Calculated properties

Compound  Functional  Theoretical band gap [eV]  expt.
B2 TiRu  GW (G0W0 from PBEsol)  0.00  band gap 0 eV (B2, a metal, no gap)